{"compound": "rhombohedral scandium orthoaluminate", "space_group": "#161", "system": "neutral V_Al center, cell size N_atoms = 40", "method": "PBE", "mean radial displacement of the defect's first coordination shell (positive outward) [Å]": 0.192, "largest displacement of a host atom [Å]": 0.318}
{"compound": "monoclinic W2SeTe3", "space_group": "#6", "system": "neutral V_W center (site 3 of 4), cell size N_atoms = 24", "method": "r2SCAN+D3(BJ)", "mean radial displacement of the defect's first coordination shell (positive outward) [Å]": 0.048, "largest displacement of a host atom [Å]": 0.629}
{"compound": "rhombohedral Ge5SiN8", "space_group": "#166", "system": "neutral V_N center (next to 4 Ge), cell size N_atoms = 28", "method": "PBEsol", "mean radial displacement of the defect's first coordination shell (positive outward) [Å]": -0.027, "largest displacement of a host atom [Å]": 0.161}
{"compound": "tetragonal Ni4AlLiSe8", "space_group": "#119", "system": "neutral V_Se center (next to 1 Al and 3 Ni), cell size N_atoms = 28", "method": "PBEsol", "mean radial displacement of the defect's first coordination shell (positive outward) [Å]": 0.585, "largest displacement of a host atom [Å]": 1.746}
{"compound": "rhombohedral GeSi9", "space_group": "#160", "system": "neutral V_Si center (site 4 of 9), cell size N_atoms = 30", "method": "LDA", "mean radial displacement of the defect's first coordination shell (positive outward) [Å]": -0.282, "largest displacement of a host atom [Å]": 0.466}
{"compound": "InGa2Al3N6", "space_group": "Cm", "system": "neutral Ga vacancy (site 2 of 2), 36-atom cell", "method": "PBE", "mean radial displacement of the defect's first coordination shell (positive outward) [Å]": 0.267, "largest displacement of a host atom [Å]": 0.312}
{"compound": "trigonal GaInN2", "space_group": "#156", "system": "neutral V_In center (site 1 of 2), cell size N_atoms = 32", "method": "PBEsol", "mean radial displacement of the defect's first coordination shell (positive outward) [Å]": 0.092, "largest displacement of a host atom [Å]": 0.095}
{"compound": "trigonal TiSi3C4", "space_group": "#156", "system": "neutral V_C center (site 3 of 4), cell size N_atoms = 32", "method": "PBEsol", "mean radial displacement of the defect's first coordination shell (positive outward) [Å]": 0.055, "largest displacement of a host atom [Å]": 0.084}
{"compound": "rhombohedral GaInAsSb", "space_group": "#160", "system": "neutral Sb_As center, cell size N_atoms = 28", "method": "PBEsol", "mean radial displacement of the defect's first coordination shell (positive outward) [Å]": 0.137, "largest displacement of a host atom [Å]": 0.145}
{"compound": "CoAl2O4", "space_group": "Fd-3m", "system": "neutral Al-on-Co antisite, 56-atom cell", "method": "r2SCAN", "mean radial displacement of the defect's first coordination shell (positive outward) [Å]": -0.151, "largest displacement of a host atom [Å]": 0.151}
{"compound": "monoclinic AlScN2", "space_group": "#12", "system": "neutral Al_Sc center, 36-atom supercell under +1% (11-20) biaxial strain ({110} of the parent cubic lattice)", "method": "PBE", "mean radial displacement of the defect's first coordination shell (positive outward) [Å]": -0.085, "largest displacement of a host atom [Å]": 0.090}
{"compound": "rhombohedral GaInAl2O6", "space_group": "#146", "system": "neutral V_O center (3-fold site), cell size N_atoms = 40", "method": "r2SCAN", "mean radial displacement of the defect's first coordination shell (positive outward) [Å]": -0.051, "largest displacement of a host atom [Å]": 0.390}
{"compound": "trigonal Mo2WNbS8", "space_group": "#156", "system": "neutral V_Mo center (site 2 of 2), cell size N_atoms = 36", "method": "PBE+D3(BJ)", "mean radial displacement of the defect's first coordination shell (positive outward) [Å]": 0.053, "largest displacement of a host atom [Å]": 0.100}
{"compound": "cubic gold diantimonide", "space_group": "#205", "system": "neutral V_Au center, cell size N_atoms = 24", "method": "PBE", "mean radial displacement of the defect's first coordination shell (positive outward) [Å]": -0.210, "largest displacement of a host atom [Å]": 0.256}
{"compound": "trigonal PdTeSe", "space_group": "#156", "system": "neutral V_Pd center, cell size N_atoms = 27", "method": "PBE", "mean radial displacement of the defect's first coordination shell (positive outward) [Å]": 0.299, "largest displacement of a host atom [Å]": 0.411}
{"compound": "tetragonal AlGaAu", "space_group": "#119", "system": "neutral Al_Ga center, biaxially strained by +4.5% in the (001) plane, cell of 24 atoms", "method": "PBEsol", "mean radial displacement of the defect's first coordination shell (positive outward) [Å]": -0.012, "largest displacement of a host atom [Å]": 0.034}